Calculated properties

RuPd₅GeSi₂ (Amm2), neutral Va_Si, 36-atom supercell, elemental reference states
functional: PBEsol
formation enthalpy: 3.0 eV

EuAu₂Ge₂ (I4/mmm)
functional: r2SCAN
remark: doubtful: it includes the strain energy of another functional's geometry
E_form: -0.6 eV/atom